Computed values

Q: What does DFT (LDA) give for cadmium incorporated on the copper sublattice (CdCu) in Cu2 Mg1 Sn1 Te4 [#111] (25% Cd)?
A: The density of electronic states g(E) within roughly 0.4 eV on either side of the Fermi level is 0.210 states/eV per atom.